phenacite-type germanium nitride, P63/m starting geometry / PBE (remark: doubtful: it includes the strain energy of another functional's geometry) / E_f 0.02 eV/atom [lab value: Ge3N4 (phase not stated): formation enthalpy -61.9 kJ/mol (298 K)]
orthorhombic PtCo₇Si₄ (Pmm2, No. 25) / PBEsol / E_f -0.46 eV/atom
HfSn3S7Se (P3m1) / LDA (remark: doubtful: it includes the strain energy of another functional's geometry) / E_f -0.78 eV/atom
La2CoIrO6 (P21/c) / PBE+U / E_f -2.59 eV/atom